Computed values

Formula, Space group, System, Method, Valence band maximum below the vacuum level [eV]
InGaAs2(11-20) slab, "P3m1, No. 156", 6.2 Å thick film, DFT-r2SCAN, 5.46
Mg5SSe3Te(100) slab, "Imm2, No. 44", 8.6 Å thick film, TPSS, 5.51
Sn2SSe3, "P-3m1, No. 164", "isolated sheet, 2 monolayers", PBE+D3(BJ), 6.03
SrCaH4(100) slab, "Pmn2_1, No. 31", 7.5 Å thick film, PBE0@PBE, 5.36